First-principles data

Compound & System & Functional & Shortest Mo-Cl distance (center to ligand) [Å] & Longest Mo-Cl distance (center to ligand) [Å] & Mo-N distance [Å] & Smallest Cl-Mo-Cl angle [degrees] & Largest Cl-Mo-Cl angle [degrees] & Smallest Cl-Mo-N angle [degrees] \\
\hline
gaseous MoCl5(py)⁻ & triplet, anion of: pentachloro(pyridine)molybdenum & ωB97X-D3(BJ) & 2.278 & 2.400 & 2.293 & 90 & 176 & 80 \\